First-principles data

Q: What does r2SCAN+rVV10 give for SiMe3(NEt2) adsorbed on bare θ-TaN(0001), ending in Ta (coverage 1.12 per nm², reacted: split into SiC6H16N (on Ta), CH2 (on Ta) and H (on Ta), 1 Si-C and 1 C-H bonds opened) (remark: this method missed its lab check; the surface is metastable, as it has a lower form; other products may be lower)?
A: The energy of reactive adsorption from the gas phase, negative for exothermic adsorption is -4.36 eV.

Task: estimate the r2SCAN with a full core hole result for an O atom (neighbours Ga at 1.85 Å (which has 4 O), Zn at 1.96 Å (4 O), In at 2.04 Å (5 O)) in InGaZnO4 (amorphous, low density, 4.75 g/cm³) (defect-free quenched configuration #4, spectral broadening 1 eV, measured ZnO peak used as the energy calibration standard) (remark: not checked against measurements; a learned potential made the glass).
Answer: O K-edge XANES peak height (absolute cross section, peak 1 of 2) 1.04 Mb and oxygen K-edge photoabsorption cross section at peak 2 of 2 0.61 Mb

Task: estimate the HSE06 result for an O vacancy in amorphous In-Ga oxide (In:Ga = 2:1) (180-atom sample no. 2) (remark: a learned potential made the glass; not checked against measurements; the highest saddle's energy is only estimated).
Answer: long-range diffusion barrier relative to the most stable site, q = +2 1.29 eV

Task: estimate the r2SCAN + Kubo-Greenwood on PBEsol geometries result for random substitution of titanium by aluminum in Ti (P6_3/mmc) (defect-to-lattice-site ratio 6.2:100, frozen ions, orientationally averaged) (remark: not checked against measurements).
Answer: residual (zero-temperature) resistivity 86.5 μΩ cm and residual resistivity per unit defect concentration 14 μΩ cm per % of sites

Q: What does DD-PBE0 on HSE06 geometries give for a vacancy–vacancy defect pair (VO–VO) in baddeleyite (ZrO2) (charge -1, spin 1/2, on the O site with 4 Zr at a mean 2.21 Å and the O site with 4 Zr at a mean 2.21 Å, about Ci symmetry, nucleus: Zr with 7 O at 2.03 to 2.29 Å, 3.93 Å from the atom with the most spin, mean of 2 alike) (remark: not checked against measurements)?
A: The ⁹¹Zr quadrupole coupling constant CQ is -24.6 MHz.

Q: What does rev-vdW-DF2//r2SCAN+rVV10 give for (cyclopentadienyl)tris(dimethylamido)hafnium adsorbed on a full inhibitor layer of 2,2,6,6-tetramethyl-3,5-heptanedione (enol) (bound by Hthd + NH2* → C11H19O2* + NH3; 1.7 per nm²), less one molecule per cell, on amorphous Si3N4 with 4.3 NH2 and 4.3 NH per nm² (1.16 nm² cell) (remark: not checked against measurements; one patch of a glass that a learned potential made; the reference layer relaxed to a lower form; the slab has a lower form)?
A: The molecular ΔE_ads (negative for binding) is -0.82 eV.

Q: What does ωB97M-V/SMD//B3LYP-D4 give for the aqueous cleavage of the Si-C bond of SiF3-CH3 (a cluster model of a low-k organosilicate) by HF (1 further explicit water, etchant at 1 mol/L, associative path) (remark: this method missed its lab check)?
A: The electronic complexation energy (reactant complex minus separated reactants) is -7.5 kJ mol⁻¹, the ΔE_elec of TS1 (Si–F formation, H transfer) vs. separated reactants is 3.8 kJ mol⁻¹, the electronic energy ΔE of the addition intermediate referenced to the free reactants is 2.0 kJ mol⁻¹, the electronic energy of the second transition state relative to the separated reactants (Si-O forms, Si-C breaks and H transfer) is 103.6 kJ/mol and the electronic energy of the post-reactive complex measured from the reactants at infinite separation is -100.7 kJ mol⁻¹.

Task: estimate the rev-vdW-DF2 result for the band of the rock of SiH2 bonded to Cl and Ge (one mode per cell) at the reacting site after the step SiH2Cl2(g) → SiH2Cl* + Cl* (at two bonded surface atoms (bare Ge and bare Ge)) on H/Si(110) (H-capped everywhere but the reacting site) (1.3 nm² surface cell) (remark: not checked against measurements; the product may have lower forms).
Answer: infrared intensity I⊥ (per cell, field perpendicular to the surface plane) 0.4 km/mol